Computed values

Ca-Sc-Ni-Ga compound CaScNi$_2$Ga$_2$ (P$\bar{3}$m1) | DFT-LDA | ΔE$_f$: -0.58 eV per atom
scandium titanium nitride Sc$_2$TiN$_2$ (R$\bar{3}$m) | PET-MAD-S 1.6 (machine-learned potential) | Voigt–Reuss–Hill shear modulus: 67.85 GPa | VRH Young's modulus: 173.3 GPa | C$_{11}$: 296.4 GPa | C$_{12}$: 67.20 GPa | C$_{13}$: 46.88 GPa | C$_{33}$: 256.1 GPa
Cr-Ni-Pt compound Cr$_2$Ni$_5$Pt (I4/mmm) | v2-sregTM | average DOS within approximately ±0.4 eV of the Fermi level: 1.152 states/eV per atom | maximum spin magnetic moment on a single atom: 2.532 Bohr magnetons
Ta-Mn-Co-Al compound TaMnCoAl (F$\bar{4}$3m) | DFT (PBEsol) | V/N: 12.7 Å³ per atom
PtPd3 (Pm-3m), on the lattice of PtNi3 | optB86b-vdW+SOC | average DOS within approximately ±0.2 eV of the Fermi level: 1.309 states/eV per atom
SiGe$_3$S$_4$Se$_4$ (Imm2) | rev-vdW-DF2 | electron band mass: 0.23 m_0
Ca$_4$S$_3$Se (P4/mmm), P = 0.5 GPa | DFT (PBEsol) | V/N: 22.9 Å³ per atom
boron monosulfide (Fmm2) | rVV10 | calculated band gap: 2.00 eV; vs experiment: BS (rhombohedral (r-BS), R-3m): optical gap 3.1 eV (powder, absorption onset at 400 nm, p-type, UV-vis absorption)